DFT results

## WC (P-6m2), WC-type structure, under a constant hydrostatic pressure of 8 GPa, in tension along [0001], other stresses relaxed, stress and strain counted from the hydrostatic state
r²SCAN results
remark: past the first instability in r2SCAN
deformation enthalpy at 30% elongation: 1543.9 meV atom⁻¹
deformation enthalpy at 32.5% elongation: 1714.4 meV atom⁻¹
deformation enthalpy at 35% elongation: 1879.9 meV atom⁻¹

## gaseous ScCl3(PMe3), name: trichloro(trimethylphosphine)scandium
ωB97M-V//ωB97X-D3(BJ) results
RMS radius of the vertically ionized orbital: 2.1 Å

## Pt at the Cu(111)/TiN(111) coincidence interface with Ti-terminated TiN, one solute atom per 0.66 nm², matched at 4:3 surface cells, rotated by 30°, TiN strained by -2.4% and -2.4%
RPBE results
remark: not checked against measurements; an idealized interface, with no sites tried inside the TiN
impurity segregation energy from substitutional solution in bulk copper, energetically most favourable site (negative if bound): -0.47 eV

## Q³ α-cristobalite SiO2(101) surface (4.9 SiOH nm⁻²), band of the O-H stretch of weakly hydrogen-bonded OH bonded to Si (the lower in wavenumber of 2 such; 4 modes per cell) at the reacting site after the step O-SiMe3* + BCl3 → O-BCl2* + SiMe3Cl (earlier: SiMe3(NMe2) binds at O-H and loses NMe2 as HNMe2), 1.6 nm² cell
GGA-PBEsol results
remark: the product may have lower forms
mean bond length ⟨r⟩ of the stretching bonds: 0.979 Å

## Σ = 5 (310) symmetric tilt boundary about [001] in fcc iridium decorated with substitutional thorium, one Th atom per 0.23 nm² of boundary, pulled along its normal at 0 K with the lateral lattice held, 44-site bicrystal 3.9 Å across at its narrowest with boundaries 14 Å apart, strain counted from the clean bicrystal's length, tension positive
r²SCAN results
normal stress at 18% strain: 21.3 GPa

## clean InAs(111)B(2×2) slab, reaction Ga(C2H5)3(g) → Ga(C2H5)2* + C2H5* (dissociative adsorption) at two atoms of one trimer (bare As and bare As), 1.92 nm² cell
r²SCAN+rVV10 results
remark: not checked against measurements; other bonds change too
reaction energy relative to the separated reactants: -0.24 eV

## am-Ga2O3, O atom (bonded to 3 Ga; 2.88 Å from the defect) at an O vacancy holding one H (charge +1; as H on metal; the missing O was bonded to 3 Ga; nearest metals Ga at 2.0 Å, Ga at 2.0 Å, Ga at 2.2 Å, Ga at 3.1 Å and Ga at 3.3 Å)
LAK on r²SCAN geometries results
remark: such values missed their lab check; a learned potential made the glass
electric quadrupole coupling constant C_Q of the O-17 nucleus: 4.38 MHz

## the reaction Co(cyclo[C(CHCH3)CHCHCHCH])* → Co* + cyclo[C(CHCH3)CHCHCHCH]* on Co/Si-terminated CoSi2(110)
harmonic transition-state theory on RPBE//rev-vdW-DF2 results
remark: the surface itself rearranges
log10 kf(200 °C) in s⁻¹: 10.3
log10 kf(300 °C) in s⁻¹: 11.0
log10 kf(400 °C) in s⁻¹: 11.5

## MgZnO2 (Pmc21) with Ga on 12.5% of the Zn sites (2.6×10²¹ cm⁻³), ordered alloy, periodic array of neutral dopants, at the undoped r2SCAN lattice, no spin-orbit coupling
r²SCAN results
remark: the same calculation in HSE06 missed its lab check
increase in the optical gap ΔEg,opt (undoped host, rigid bands, equal electron density): 1.588 eV
optical effective mass of the undoped host in the rigid-band approximation at the same electron concentration: 0.601 m₀
unscreened intraband plasma energy ħω_p of the dopant-free host with the Fermi level rigidly shifted to the same electron density: 2.46 eV

## atomic H coadsorbed with 8.9 preadsorbed NH per nm² on Ru(10-15), 1.35 nm² cell
optB88-vdW//rev-vdW-DF2 results
remark: the same calculation in rev-vdW-DF2 missed its lab check on clean surfaces
formation energy referenced to gas-phase H2: -0.46 eV
change in E_ads with respect to the pristine surface (positive = less strongly bound): 0.15 eV

## LaAlO3 in non-crystalline form, one Ar atom, at one cell's lowest site, centred 2.52 Å from the nearest atom of the undisturbed glass, closest contact Ar to O 2.73 Å, at rest
r²SCAN+rVV10 results
remark: a learned potential made the glass
Bader topological charge of Ar: -0.03 e
max. glass-atom displacement: 0.29 Å
glass-network distortion energy ΔE_dist: 0.30 eV

## tetragonal GeO2, Fe_Ge defect, charge 0, spin 1, about D2h symmetry, nucleus: O with 3 Ge at 1.87 to 1.91 Å, 3.45 Å from the atom with the most spin, mean of 4 alike
PBEsol on HSE06 geometries results
isotropic ¹⁷O HFCC: -1.40 MHz
uniaxial hyperfine constant b of the oxygen-17 nucleus (A∥ = a + 2b): -0.42 MHz
nuclear quadrupole coupling constant of ¹⁷O: 7.72 MHz
N↑ − N↓ in the atom's Voronoi cell: 0.004 electrons

## non-crystalline In-Ga oxide of metal composition In:Ga = 1:5, O atom (neighbours Ga at 1.88 Å (which has 5 O), Ga at 1.91 Å (4 O), Ga at 2.00 Å (4 O); 2.5 Å from the defect) at interstitial H (charge -1; as H on metal; nearest metals Ga at 1.6 Å, Ga at 2.3 Å, Ga at 2.4 Å, Ga at 2.8 Å and Ga at 3.0 Å)
LAK ΔSCF on r²SCAN geometries results
remark: not checked against measurements; a learned potential made the glass; usually not the lowest form at this charge; without the cell's charged background, about 0.2 eV higher per unit of positive charge
XPS chemical shift ΔEb of the O 1s level relative to its mean in the defect-free film: -0.49 eV

## hydroxylated anatase TiO2(001) surface (4.7 terminal OH/nm²), C atom (bonded to H and 2 N; C-N 1.33 to 1.34 Å) of intact adsorbed 1,2,4-triazole, coverage 0.78 per nm²
r²SCAN+rVV10 results
remark: the real surface's full reconstruction is left out
bonded C–H distance: 1.08 Å
height h above the top non-H atom of the adsorbate-free slab: 1.4 Å

## a layer of atomic H on the TiN(100) surface, 9.8 H atoms/nm²
RPBE on rescaled rev-vdW-DF2 geometries results
remark: the same calculation in rev-vdW-DF2 missed its lab check on pure metals; metastable, as a structure with two adatoms bonded lies lower
mean adsorption energy per adsorbed H atom w.r.t. ½ H2 in the gas phase, negative if exothermic: 0.47 eV

## aqueous SiF3-N(CH3)2 + OH⁻ reaction (Si–N cleavage, SiCN cluster model), 3 further explicit waters, etchant at 1 mol/L, associative path
ωB97M-V/C-PCM//B3LYP-D4 results
remark: this method missed its lab check
ΔG(INT3, adduct) vs. separated reactants at 25 °C: -73.7 kJ/mol
ΔG of the product complex vs. separated reactants (25 °C): -121.3 kJ/mol